Crystal	Space group	Case	Method	Remark	Result
α-cristobalite SiO₂(101) terminated by 4.9 non-geminal single silanol groups per nm²	-	reaction O-SiH3* + N2O → O-SiH2(OH)* + N2 (oxidant's insertion; following O-H* + SiH3(NiPr2) → O-SiH3* + HNiPr2; the grafted Si is bonded to one O of the surface), 1.63 nm² supercell	transition-state theory on RPBE//r²SCAN+rVV10	not checked against measurements	log10 of the rate of crossing the barrier in s⁻¹ (from the gas at 1 Torr, per free site, 100 °C) -23.5; log10 of the rate of crossing the barrier in s⁻¹ (from the gas at 1 Torr, per free site, 200 °C) -17.8; log10 of the rate of crossing the barrier in s⁻¹ (from the gas at 1 Torr, per free site, 300 °C) -14.1; log10 of the rate of crossing the barrier in s⁻¹ (from the gas at 1 Torr, per free site, 400 °C) -11.4
Si (silicon)	-	Na–B complex (Naᵢ–B_{Si}), charge state 0, C_3v symmetry	HSE06 at r²SCAN's lattice	-	bond length B-Si (the shortest at the defect, 64-site cell, one k-point) 2.069 Å; bond length Na-B (at the defect, 64-site cell, one k-point) 2.354 Å
O vacancy in the vicinity of the a-InGaZn₄O₇/a-HfO₂ interface	-	1.8 Å into the amorphous HfO2 from interface 2, total charge +2, reaction: H in the O vacancy + H on a nearby anion → the vacancy + H2	HISS	one path at one site in one model; the products have a lower arrangement; not checked against measurements	reverse barrier 0.75 eV; reaction energy (final less initial state) 0.43 eV
the gas-phase reaction MoCp2 + HOSiH2OSiH2OH → MoH(OSiH2OSiH2OH)Cp2	-	second reactant: a molecular model of a pair of neighbouring silanols; surface modeled: silica	r²SCAN-D4//ωB97X-D3(BJ)	not checked against measurements	reaction enthalpy at 298 K -145.6 kJ/mol
pristine Ru(0001)	-	one impact of a neutral 25 eV Cl atom, arriving at 90° to the surface plane, directed at a point 0.1 Å from the highest ruthenium atom, line of approach 0.10 Å from top Ru and 1.48 Å from Ru 2.0 Å down from the top, target at 0 K	r²SCAN molecular dynamics	not checked against measurements; one trajectory, not a mean	number of the slab's bonds left broken 0.00
the fcc Ir(111) / 12.1 C atoms per nm² / fcc Ir(111) junction	-	listed from the bottom up, close-packed rows parallel, the two leads aligned	GGA-PBEsol	the same calculation in r2SCAN missed its lab check; an idealized interface; a lower structure may exist	work of separation (at the weakest cut) 3.30 J/m²
Y-substituted wurtzite Al₀.₇₅Sc₀.₂₅N (16.7% cation-site substitution)	-	(0001) monodomain film, in-plane biaxial strain -3%, a single quasi-random Al₂₈Sc₁₂Y₈N₄₈ configuration	r²SCAN	the same calculation in r2SCAN+rVV10 missed its lab check	piezoelectric constant d33,f of a clamped film (along its normal) 6.63 pm/V
amorphous InGaZnO4 of low density (5.24 g/cm³)	-	O atom (bonded to 3 Zn; 2.93 Å from the defect) at an O vacancy (charge 0; the missing O was bonded to 1 In and 2 Zn; nearest metals Zn at 1.6 Å, In at 1.8 Å, Zn at 2.1 Å, Zn at 3.8 Å and In at 4.0 Å)	r²SCAN	such values missed their lab check; a learned potential made the glass	quadrupole coupling C_Q of ¹⁷O 4.24 MHz; field-gradient asymmetry η 0.44
monoclinic HfO2	P21/c	vacancy of O, on the O site with 3 Hf neighbours at a mean 2.08 Å, net spin 1 μB at charge +1 and 0 μB at charge 0, in a metastable form at charge 0	DD-r²SCAN	such values missed their lab check	emission width at 0 K (electron capture at charge +1) 0.47 eV
tetragonal P42/nmc phase of Hf₀.₅Zr₀.₅O₂ with Y (6.25% of cation sites) and Ga (6.25% of cation sites), charge-balanced by vacancies on 3.12% of the O sublattice	-	fully relaxed, single Hf₁₄Zr₁₄Y₂Ga₂O₆₂ SQS	GGA-PBEsol	not checked against measurements; the tetragonal cell is distorted, and is tetragonal only on average; the cell is held, and may deform if free	mean optical permittivity 5.21
gas-phase reaction SiBr2I2 → SiBrI2 + Br	-	-	a collision-limit estimate on ωB97M(2)//PBE0-D3(BJ) with Lindemann falloff	not checked against measurements	log10 of an upper bound on the rate constant in s⁻¹ (300 °C, in 100 Pa of N2) -16.1
bare Cu(111) surface	-	Si atom (in C2H6Si; bonded to 2 C, and to 3 Cu of the surface) of the adsorbed product of the step SiMe3* → SiMe2* + Me* (earlier: SiMe3(NMe2) dissociates at its bond to NMe2), areal coverage of 1.14 per square nanometer	PBEsol ΔSCF on r²SCAN+rVV10 geometries	its lab check passed, but had no case like this; the product may have lower forms	core-level Si 2p3/2 binding energy (from the Fermi level, calibrated to one measured line) 99.36 eV
HCl adsorbed on W(110)	-	-	rev-vdW-DF2	-	shortest bond from adsorbate Cl to surface W 2.69 Å; Cl-H bond length within the adsorbate 1.31 Å
a-InGaZnO (In:Ga:Zn = 3:1:2)	-	Zn atom (bonded to 4 O; 2.53 Å from the defect) at interstitial H (charge -1; as H on metal; nearest metals Zn at 1.8 Å, In at 1.9 Å, Zn at 2.5 Å, In at 2.7 Å and Ga at 3.3 Å)	HSE06 on r²SCAN geometries	such values missed their lab check; a learned potential made the glass; usually not the lowest form at this charge; includes a lasting rearrangement of the glass	quadrupole coupling C_Q of ⁶⁷Zn 21.8 MHz
Ir single atom on pristine 1H-phase MoS₂ monolayer, free-standing	-	-	HSE06+rVV10 on r²SCAN+rVV10 geometries	not checked against measurements	barrier to pass through the sheet from where it lands 2.74 eV
Si dangling-bond center (•Si≡N3) with its Si replaced by P near the interface between SiO₂ and the underlying Si₃N₄	-	6.8 Å deep in a-Si₃N₄, measured from interface 1	HISS	one site in one model; shallow levels aren't counted	stable charge with the Fermi level at the VBM of amorphous Si3N4 2 e; stable charge with the Fermi level at the CBM of amorphous Si3N4 -2 e
Si-doped wurtzite AlN with Si on 18.8% of cation sites and charge-compensating vacancies on 6.25% of cation sites	-	unstressed single-domain crystal, disorder represented by a single Al₃₆Si₉N₄₈ quasirandom cell	HSE	the same calculation in r2SCAN+rVV10 missed its lab check	piezoelectric constant d33 5.7 pm/V; piezoelectric constant d31 -2.3 pm/V; piezoelectric constant d15 -2.6 pm/V; piezoelectric constant d33,f of a clamped film (along c) 4.38 pm/V
gas-phase silylation IrCp(CO)2 + SiH4 → Ir(SiH3)(CO)2 + CpH	-	-	ωB97X-D3(BJ)	-	Ir-C distance (reacting bond in the first reactant) 2.24 Å; Ir-C Mayer bond order (reacting bond in the first reactant) 1.81; Hirshfeld charge on the Ir in the first reactant 0.04 e; H-Si distance (reacting bond in the second reactant) 1.48 Å; H-Si Mayer bond order (reacting bond in the second reactant) 0.96
Nd-substituted wurtzite AlN (8.33% cation-site substitution)	-	unstressed, one Al₄₄Nd₄N₄₈ SQS, uniform polarity inversion across the flat-layer hexagonal state	r²SCAN+rVV10	not checked against measurements	switching barrier 260.5 meV per formula unit; energy of the reversed state relative to the start, with the dopants left in place 1.0 meV per formula unit; spontaneous polarization (half the charge switched along c) 127.4 μC/cm²
regular Zn-O bond near the a-HfO₂/a-InGaZnO₄ interface	-	0.4 Å into the amorphous HfO2 from interface 1, total charge 0, reaction: Zn-O + H2O → Zn-OH + H-O	r²SCAN	one path at one site in one model; only H's modes are counted; not checked against measurements	zero-point correction to the forward barrier (with hydrogen) -0.140 eV; zero-point correction to the forward barrier (with deuterium) -0.099 eV; zero-point correction to the reverse barrier (with hydrogen) -0.122 eV; zero-point correction to the reverse barrier (with deuterium) -0.087 eV; zero-point correction to the reaction energy (with hydrogen) -0.017 eV; zero-point correction to the reaction energy (with deuterium) -0.012 eV
Y-doped, O-deficient anatase TiO₂ (2 Y_Ti + 1 V_O in 8 f.u.)	-	most stable of the configurations tested, unstressed P1 structure, axes as in ideal anatase with a ≤ b, single-domain constant-strain values at 0 K	LDA	the same calculation in r2SCAN+rVV10 missed its lab check; the anatase cell is probably only metastable; the anatase cell is partly reconstructed	lowest principal static permittivity 15.1; middle principal static permittivity 20.8; highest principal static permittivity 24.8
CH₃N(CH)CH* dissociation into CH₃NCH* and CH* on the Al/Ir-terminated IrAl(110) surface	-	-	harmonic transition-state theory on RPBE//rev-vdW-DF2	-	log10 of the forward rate constant in s⁻¹ (200 °C) -3.5; log10 of the forward rate constant in s⁻¹ (300 °C) -0.6; log10 of the forward rate constant in s⁻¹ (400 °C) 1.4; log10 of the backward rate constant in s⁻¹ (300 °C, per site at unit coverages) 2.3
the reaction NiCl* + H* → Ni* + HCl* on Ni/Si-terminated NiSi(111)	-	-	harmonic transition-state theory on r²SCAN+rVV10//rev-vdW-DF2	the same calculation in rev-vdW-DF2 missed its lab check on barriers	log10 of the forward rate constant in s⁻¹ (200 °C, per site at unit coverages) -11.2; log10 of the forward rate constant in s⁻¹ (300 °C, per site at unit coverages) -6.9; log10 of the forward rate constant in s⁻¹ (400 °C, per site at unit coverages) -3.8; log10 of the backward rate constant in s⁻¹ (300 °C, per site at unit coverages) 9.3
reaction of MoO₂Br₂(g) with 5 SiH₄(g) to give MoSi₂(s), SiBr₂(g), 2 SiO(g) and 10 H₂(g)	-	-	ωB97M-V with measured sublimation enthalpies and rev-vdW-DF2's formation energy of the solid	this method missed its lab check	reaction enthalpy at 298 K -0.38 eV